First-principles data

| formula | case | method | remark | result |
|---|---|---|---|---|
| monoclinic zirconia | La_Zr-Y_Zr, defect charge -1, electron spin 1/2, point symmetry ~C1 | DD-PBE0 on HSE06 geometries | this charge is never the stable one | summed spin population Σρ(La) 0.03 electrons; summed spin population Σρ(O) 0.99 electrons; summed spin population Σρ(Y) -0.01 electrons; summed spin population Σρ(Zr) -0.02 electrons |
| A-type lanthanum oxide | Zr_La-Oᵢ, spin-1/2 center with charge 0, near-Cs symmetry | PBEsol on HSE06 geometries | this charge is never the stable one | summed spin population Σρ(La) 0.01 electrons; summed spin population Σρ(O) 0.99 electrons; summed spin population Σρ(Zr) 0.00 electrons |